Calculated properties

few-layer WSe<sub>2</sub> (N = 6) with AbA BcB CaC BcB CaC AbA stacking (stacking written from the bottom layer up, anion sites capitalized) was studied in DFT-LDA (remark: not checked against measurements; the LDA lacks long-range dispersion), where its interlayer binding energy (per interface) equals 12.44 meV/Å². Within RPBE, a single Ni adatom on Co(0001) under 3% of biaxial tension is found to have a distance to the nearest Co atom (at the easiest hop's saddle) of 2.27 Å, a height above the clean surface's outermost atom (at the easiest hop's saddle) of 1.74 Å, a Bader charge (at the easiest hop's saddle) of -0.09 e and a magnitude of its Hirshfeld spin moment (at the easiest hop's saddle) of 0.97 μB. Within binary-encounter-Bethe (BEB) theory on G0W0 levels//ωB97X-D3(BJ), gaseous ZnCl2(PH3) (name: dichloro(phosphine)zinc) (remark: this method missed its lab check) is found to have a peak total electron-impact ionization cross section of 14.6 Å². An Ag-on-Si substitution (Ag<sub>Si</sub>) in 4H-carborundum (4H polytype, charge 0, spin 3/2, on the hexagonal site of Si, about C3v symmetry, nucleus: Si with 4 C at 1.85 to 1.88 Å, 3.12 Å from the atom with the most spin, mean of 3 alike) was studied in r2SCAN on HSE06 geometries, where its net spin on the atom (in its Voronoi cell) equals 0.010 electrons. Within HSE06 on r2SCAN geometries, a Ga atom (bonded to 5 O; 3.01 Å from the defect) at an O vacancy holding two H (charge 0; as two H on metals; the missing O was bonded to 3 Ga; nearest metals Ga at 1.9 Å, Ga at 2.1 Å, Ga at 2.6 Å, Ga at 3.0 Å and Ga at 3.4 Å) in amorphous Ga-Zn oxide (Ga:Zn = 5:1) (remark: such values missed their lab check; a learned potential made the glass) is found to have a quadrupole coupling C_Q of ⁷¹Ga of 26.5 MHz. Within ωB97M-V//ωB97X-D3(BJ), the gas-phase dissociative electron attachment e⁻ + ScH(tBu)2 → ScH(tBu) + tBu⁻ (remark: not checked against measurements) is found to have a thermochemical threshold energy at 0 K of 2.74 eV. An O vacancy neighboring a La-on-Zr substitution (V<sub>O</sub>–La<sub>Zr</sub>) in monoclinic zirconium oxide in P2<sub>1</sub>/c, No. 14 (charge state -2, total spin 1/2, O site with CN = 3 (avg. O–Zr 2.09 Å), point group ≈ C1) was studied in PBEsol on HSE06 geometries, where its net spin on all the La atoms equals 0.03 electrons, its net spin on all the O atoms equals 0.31 electrons and its net spin on all the Zr atoms equals 0.66 electrons. The ligand transfer F* + TiCl4 → Cl* + TiFCl3, which hands Cl to a top Sn atom (originally bonded to 5 O and 1 F) on rutile SnO<sub>2</sub>(110) fluorinated to a coverage of 9.3 F atoms/nm² (1.29 nm² surface cell) was studied in HSE06-D3(BJ)//r2SCAN+rVV10 (remark: not checked against measurements; its electronic state is in doubt; sensitive to the slab's thickness), where its energy of the most strongly bound state found (relative to the separated reactants) equals -1.24 eV and its reaction energy (from the most strongly bound state found to the separated products) equals 0.72 eV. the reaction Ni(CH3)Cl* + H* → NiCl* + CH4* on Al-terminated NiAl(100) was studied in rev-vdW-DF2, where its Ni-C distance in the transition state (breaking bond) equals 2.06 Å, its C-H distance in the transition state (forming bond) equals 1.57 Å, its magnitude of the transition state's imaginary frequency (rigid slab) equals 980 cm-1, its net Bader charge on the adsorbate in the transition state equals -2.09 e and its zero-point correction to the forward barrier equals 0.01 eV. the reaction Co(tmeda)Cl2* → Co(tmeda)Cl* + Cl* on Si-terminated CoSi2(111) precovered with 8.1 Cl per nm² (1.49 nm² cell, tmeda: tetramethylethylenediamine) was studied in rev-vdW-DF2 (remark: this method missed its lab check on clean surfaces' barriers; the barrier may be far too high, as the path may not begin at the reactant's lowest pose; the surface itself rearranges; only an estimate, as no saddle converged), where its energy of the transition state relative to the gas-phase reactant equals 0.97 eV. gaseous Pt(CO)(NMe3) (name: carbonyl(trimethylamine)platinum) was studied in ωB97M-V//ωB97X-D3(BJ) (remark: not checked against measurements), where its adiabatic ionization energy equals 7.34 eV. Within LAK ΔSCF on r2SCAN geometries, an O atom (bonded to 3 Al at 1.73 to 1.82 Å; 2.6 Å from the defect's centre; 3.7 Å into the amorphous Al2O3 from the electrode's outer plane) at N on O's site (2.1 Å into the amorphous Al2O3 from the electrode's outer plane) in a stack of amorphous Al2O3 between TiN(001) electrodes (remark: atoms' shifts narrowly missed their lab check; one small model of the interface; the stack has a lower, rebuilt form; the shift's zero is unsure by a few tenths of an eV) is found to have a core-level O 1s binding-energy shift (relative to the mean line 3 to 5.5 Å from the metal in the amorphous Al2O3 without the defect) of -0.39 eV. Within r2SCAN meta-GGA, heavily Zr-doped In<sub>2</sub>O<sub>3</sub> (Ia-3) with 1.56% substitution on the In sublattice (4.8×10²⁰ cm⁻³) (periodically repeated neutral dopants, site with 6 O neighbors and point symmetry 2, r2SCAN lattice constants of the pristine host, no SOC) (remark: the same calculation in HSE06 missed its lab check; another form is close in energy, and other methods may prefer it) is found to have a Fermi level above the valence band edge of 2.519 eV, a rise of the absorption edge of 0.881 eV, an optical effective mass of the electrons of 0.334 m_e and a unscreened plasma energy of 1.40 eV. a vacancy on a Mo site near the interface of amorphous SiO<sub>2</sub> on monolayer MoS<sub>2</sub> (3.1 Å into the monolayer MoS2 from interface 2, at a site bonded to 6 S, Fermi level at the VBM of monolayer MoS2, against bcc Mo) was studied in r2SCAN+rVV10 (remark: one site in one model; includes a wider rearrangement of the stack; the carrier is trapped on other atoms nearby; not converged with the cell's size; not checked against measurements), where its formation energy (charge 0) equals 7.54 eV. Within r2SCAN+rVV10//rev-vdW-DF2, the reaction Ir(hfac)(CO)2(g) + 7 H2O(g) → Ir(s) + CF3CHO(g) + 5 CO2(g) + 11/2 H2(g) + 3 HF(g) (hfac: hexafluoroacetylacetonate) (remark: this method missed its lab check, putting depositions too far uphill) is found to have an electronic reaction energy of 1.27 eV, a reaction free energy with each gas at 1 bar (200 °C) of -3.76 eV, a reaction free energy with each gas at 1 bar (300 °C) of -4.56 eV and a reaction free energy with each gas at 1 bar (400 °C) of -5.39 eV. The recoil ejection of NH from the surface of amorphous Si<sub>2</sub>N<sub>2</sub>O surface with 1.7 nm⁻² NH<sub>2</sub>, 3.4 nm⁻² OH and 3.4 nm⁻² NH (single 10.66 eV recoil event, entire NH fragment knocked perpendicularly away from the surface, initially held by 2 N–Si bonds with its N atom 1.94 Å lower than the highest atom, lateral cell area 1.18 nm², 0 K) was studied in r2SCAN molecular dynamics (remark: a learned potential made the glass), where its rise of the NH (at 73.3 fs) equals 3.53 Å and its rise of the NH (at 87.17 fs) equals 4.01 Å. A Ga atom (bonded to 4 O at 1.81 to 1.89 Å) in amorphous indium gallium oxide with an atomic In:Ga ratio of 1:1 (quenched structure 5, no defects) was studied in r2SCAN meta-GGA (remark: such values missed their lab check; a learned potential made the glass), where its quadrupole coupling C_Q of ⁷¹Ga equals 21.3 MHz and its field-gradient asymmetry η equals 0.34. Within PBEsol ΔSCF on r2SCAN+rVV10 geometries, an N atom (in C11H24N3Zr; bonded to H, 2 C and Zr; donating an H bond to O) of reacted ZrCp(NMe2)3 (turned into C11H24N3Zr (with H from the slab, on Hf and O)) on hydroxylated monoclinic HfO<sub>2</sub> (001) facet with 7.6 μ-OH groups per nm² (adsorption density 0.95 nm⁻²) (remark: its lab check passed, but had no case like this; other products may be lower) is found to have a core-level N 1s binding energy (from the vacuum level of the adsorbate-free surface, calibrated to one measured line) of 405.14 eV. Within r2SCAN meta-GGA, Ga on In's site next to Ga on In's site in bixbyite In2O3 in Ia-3 (in its lowest form at each charge) (remark: the pair may not be bound; not checked against measurements) is found to have a relaxation volume (charge 0) of -16.5 Å³, a slope of the formation energy with tensile biaxial strain in the (001) plane (charge 0, minimum over orientations) of 163 meV/%, a slope of the formation energy with tensile biaxial strain in the (001) plane (charge 0, maximum over orientations) of 189 meV/%, a slope of the formation energy with tensile strain under uniaxial stress along [110] (charge 0, minimum over orientations) of 32 meV/% and a slope of the formation energy with tensile strain under uniaxial stress along [110] (charge 0, maximum over orientations) of 78 meV/%. Within RPBE-D3//r2SCAN+rVV10, SiMe3Cl adsorbed on hydroxylated tetragonal SrTiO3(001), SrO-ended, with 3.3 OH that bridge two Sr and 3.3 lattice OH per nm² (coverage 0.83 per nm², intact) (remark: not checked against measurements; the real surface's reconstruction is left out; the surface is metastable, as it has a lower form; at best metastable, as a reacted form is lower in r2SCAN+rVV10) is found to have an adsorption energy (negative if bound) of -0.59 eV. Cu at an interstitial site (Cu<sub>i</sub>) in cubic lanthanum(III) oxide was studied in r2SCAN meta-GGA (remark: a lower state may be missing; the spin is unsure), where its unpaired electrons (charge +3) equals 0.0, its unpaired electrons (charge +2) equals 1, its unpaired electrons (charge +1) equals 0.0, its unpaired electrons (charge -1) equals 0.0 and its local moment on the Cu atom (charge +2, in its PAW sphere) equals 0.51 μB. Within r2SCAN+rVV10, a Br-on-Te substitution (Br<sub>Te</sub>) in BiSbTe<sub>3</sub> in P2/m, No. 10 (ordered alloy, 1e Wyckoff site, mixed Sb2Bi4 coordination shell, average bond length 3.23 Å) is found to have a Bader charge of the Br atom (defect charge +1) of -0.63 e. Within LAK on r2SCAN geometries, an O atom (bonded to 2 Ga and 1 Zn; 1.91 Å from the defect) at interstitial H (charge +1; as a hydroxyl; nearest metals Zn at 2.4 Å, Ga at 2.4 Å, Ga at 2.6 Å, Zn at 2.6 Å and Ga at 2.8 Å) in amorphous gallium zinc oxide with an atomic Ga:Zn ratio of 2:1 (remark: such values missed their lab check; a learned potential made the glass; includes a lasting rearrangement of the glass) is found to have a quadrupole coupling C_Q of ¹⁷O of 4.96 MHz. Within r2SCAN+rVV10, γ-InSe (R3m) with Cl on 3.12% of the Se sites (5.3×10²⁰ cm⁻³) (bulk layered crystal, periodic array of neutral dopants, site beside 3 In (in its layer's upper half, along z), at the undoped r2SCAN+rVV10 lattice, site symmetry 3m) (remark: not checked against measurements) is found to have a mean nearest-neighbor distance of Cl of 2.716 Å, a displacement of Cl from the lattice site of 0.23 Å and a mean nearest-neighbor distance of the replaced atom in the undoped host of 2.645 Å.